## alpha-Al₂O₃, Hf_Al–Mg_Al center, -1 charge state, S = 1/2, symmetry close to C3
PBEsol on HSE06 geometries results
total spin population on the Al atoms: 0.10 electrons
total spin population on the Hf atoms: 0.50 electrons
total spin population on the Mg atoms: 0.01 electrons
total spin population on the O atoms: 0.39 electrons